orthorhombic Ag5Pt5Sn2 [Pmmm] | rSCAN (remark: doubtful: it includes the strain energy of another functional's geometry) | formation energy -0.1 eV atom⁻¹
Au3Ag4Cu2Bi3 [P3m1] | PET-MAD-S 1.6 (machine-learned potential) | formation energy 0.2 eV atom⁻¹
monoclinic ZrSnPtTe6 [Cm] | DFT-LDA (remark: doubtful: it includes the strain energy of another functional's geometry) | formation energy -0.4 eV atom⁻¹
Sc5PSe4 [I4/m] | WC (remark: doubtful: it includes the strain energy of another functional's geometry) | formation energy -1.7 eV atom⁻¹
tetragonal PbHgSeTe [P4mm] | WC (remark: doubtful: it includes the strain energy of another functional's geometry) | formation energy -0.2 eV atom⁻¹
TiVMoGa4 [I-4m2] | r2SCAN+SOC | formation energy -0.3 eV atom⁻¹
trigonal Ga6TeSe2S3 [P3m1] | rev-vdW-DF2 | formation energy -0.6 eV atom⁻¹
Ni2In-type dicobalt germanide | PET-OMat-S (machine-learned potential) | formation energy -0.1 eV atom⁻¹
rhombohedral Na5CuAs2 [R-3m] | r2SCAN meta-GGA | formation energy -0.5 eV atom⁻¹
Hf2VSe3Te3 [P3m1] | rev-vdW-DF2 | formation energy -0.9 eV atom⁻¹
Y3CoGaS7 [P63] | SevenNet-0 (machine-learned potential) | formation energy -1.5 eV atom⁻¹
rhombohedral InBPAs [R3m] | PET-OMAD-S (machine-learned potential) | formation energy 0.0 eV atom⁻¹
Fe6ZnSi [R-3m] | DFT (PBEsol) | formation energy -0.2 eV atom⁻¹
trigonal Cd3Zn3SeTe5 [P3m1] | DFT (PBEsol) | formation energy -0.4 eV atom⁻¹
monoclinic Cu2InSeS2 [Cc] | HSE06 hybrid DFT (remark: doubtful: it includes the strain energy of another functional's geometry) | formation energy -0.4 eV atom⁻¹
trigonal VPd4Si5 [P3m1] | MACE-MPA-0 (machine-learned potential) | formation energy -0.3 eV atom⁻¹
hexagonal Ta4AuC2Sb [P-6m2] | DFT (PBEsol) | formation energy -0.4 eV atom⁻¹
rhombohedral MgCd3SeTe3 [R3m] | SG4 | formation energy -0.5 eV atom⁻¹
monoclinic RuRe3 [P21/m] | r2SCAN+rVV10 (remark: doubtful: it includes the strain energy of another functional's geometry) | formation energy 0.1 eV atom⁻¹
monoclinic C5H5Cl3GaN [P21/c] | r2SCAN+D3(BJ) | formation energy -0.5 eV atom⁻¹
orthorhombic Zr3Bi2Sn [Cmcm] | r2SCAN meta-GGA | formation energy -0.4 eV atom⁻¹
monoclinic Co2Pt2CuRu2 [Pm] | DFT (PBEsol) | formation energy 0.2 eV atom⁻¹
CrMo7 [P4/mmm] | PET-OMat-S (machine-learned potential) | formation energy 0.0 eV atom⁻¹
Mn3Co4Al [Cmmm], Cmmm order with 42% unlike pairs | BEEF-vdW (remark: doubtful: it includes the strain energy of another functional's geometry) | formation energy -0.2 eV atom⁻¹
tetragonal Ga3In2P2Sb3 [I-4m2] | HSE06 hybrid DFT (remark: doubtful: it includes the strain energy of another functional's geometry) | formation energy -0.2 eV atom⁻¹
Hf2OsIn [P4/mmm] | r2SCAN meta-GGA | formation energy -0.4 eV atom⁻¹
monoclinic AgZnAlSe3 [Cc] | GAM (remark: doubtful: it includes the strain energy of another functional's geometry) | formation energy -0.3 eV atom⁻¹
pyrochlore-type scandium pyrosilicate | SevenNet-l3i5 (machine-learned potential) | formation energy -3.1 eV atom⁻¹
trigonal Zr6O2N [P-31m] | r2SCAN meta-GGA | formation energy -1.7 eV atom⁻¹
Sn2Ge3Se5 [Immm] | HSE06 hybrid DFT (remark: doubtful: it includes the strain energy of another functional's geometry) | formation energy -0.2 eV atom⁻¹
Sc2STe2 [R-3m] | r2SCAN meta-GGA (remark: doubtful: it includes the strain energy of another functional's geometry) | formation energy -1.6 eV atom⁻¹
tetragonal Li4Zn5 [I4/mmm] | DFT (PBEsol) | formation energy -0.1 eV atom⁻¹